First-principles data

ZrO(NO3)2 (P21); r2SCAN+rVV10; formation energy -1.28 eV/atom
Zn4P2S (P43212), (102) surface plane; r2SCAN+rVV10 (remark: perhaps lowered by a distortion); surface energy 0.72 J/m2
Li3WO4(OH) (P1); r²SCAN; bulk modulus 69 GPa
CsCuCoF6 (C2/c); r2SCAN+U; calculated least direct gap 0.56 eV
FeNiSbAs (P21/m); r²SCAN; shear modulus 56 GPa; Young's modulus 141 GPa
Ga8As7N (F-43m); r²SCAN; formation energy -0.34 eV/atom
Sr2Zn2SiN4 (P21/c); r²SCAN; formation energy -0.77 eV/atom
RaSnWO6 (P21/c); r²SCAN; magnetic moment 0.00 μB/atom
boron oxide (Pbcn); r2SCAN0; calculated least direct gap 12.16 eV; density 3.15 g/cm³; energy above competing phases 13 meV/atom [measured: B2O3 (amorphous): density = 1.83 g/cm³ (vitreous, approximate)]
Ga6B (R-3m); r²SCAN; volume 16.1 Å³/atom
NaCr3Se5 (Cmcm); r²SCAN; spin polarisation of a current along its best direction 0.00 %; largest altermagnetic splitting 0.00 eV; mean altermagnetic splitting 0.000 eV; lead of the best altermagnetic order over the best other -30.5 meV per magnetic atom
Ti2Ni4P3 (P21/m); r2SCAN+rVV10; magnetic moment 0.00 μB/atom